Simulation summary

At the RPBE//rev-vdW-DF2 level, the reaction MoO2(acac)2* + H* → MoO2(acac)* + Hacac* on Mo(110) (Hacac: acetylacetone (enol), acac: acetylacetonate) (remark: this method puts whole depositions too far uphill) shows a reaction energy (each species adsorbed separately) of 0.77 eV.

At the optB88-vdW//rev-vdW-DF2 level, ring cleavage of surface-bound cyclo[CCHCHCHCH] to give the open-chain species CHCHCHCHC* on Ru(10-15) (remark: not checked against measurements) shows a reaction energy (each species adsorbed separately) of -0.05 eV.

At the rev-vdW-DF2//r2SCAN+rVV10 level, the reaction Br* + H* → HBr(g) (recombinative desorption) at neighbouring atoms of two dimers in one row (Si-Br and Si-H) on Si(001)-(2×1), bare except at the reaction site (periodic surface cell, 2.36 nm²) (remark: not checked against measurements; the reference surface relaxed to a lower form) shows a reaction energy (to the separated products) of 2.41 eV.

At the r2SCAN+rVV10//rev-vdW-DF2 level, the reaction Ir(acac)(CO)2* + O* → Ir(acac)(CO)* + CO2* on Ir(111) (acac: acetylacetonate) (remark: this method puts whole depositions too far uphill) shows a reaction energy (each species adsorbed separately) of 0.92 eV.

According to r2SCAN+rVV10//rev-vdW-DF2, HCl(ads) → Cl(ads) + H(ads) on Rh(111) with 4.0 Cl atoms per nm² preadsorbed (cell cross-section 1.01 nm^2) (remark: not checked against measurements; an adsorbed state may be short-lived; the slab's lower magnetic state isn't used) has a reaction energy (each species adsorbed separately) of -1.13 eV.

At the r2SCAN+rVV10 level, the reaction HfCl4 → HfCl3* + Cl* at a full inhibitor layer of butanoic acid (bound by nPrCOOH → C4H7O* + O* + ½ H2; 4.0 per nm²), less one molecule per cell, on bare W(110) (1.48 nm² cell) (remark: not checked against measurements; the inhibitors move aside, over an unknown barrier) shows a reaction energy (from the separated reactants to the adsorbed products) of -2.45 eV.

At the PBE0-D3(BJ) on r2SCAN+rVV10 geometries level, the reaction Si-O + HCl → Si-Cl + H-O of one molecule with one Si-O bond in amorphous SiO2 with one OH group per six Si atoms (Si36O75H6 model) (one site picked for a low-lying product, d(Si–O) = 1.61 Å, ∠Si–O–Si = 141°, attacked Si bound to 4 O, leaving O to 2 Si) (remark: the same calculation in r2SCAN+rVV10 missed its lab check on reaction energies; the glass is a bond-switching model) shows a reaction energy (from the free gas and the empty glass, negative if favourable) of -0.21 eV.

According to optB88-vdW//rev-vdW-DF2, the reaction Ti(CH3CH(CH3)O)(NH3)* → Ti(CH3CH(CH3)O)* + NH3* on N/Ti-terminated TiN(100) (remark: this method puts whole depositions too far uphill) has a reaction energy (each species adsorbed separately) of 0.37 eV.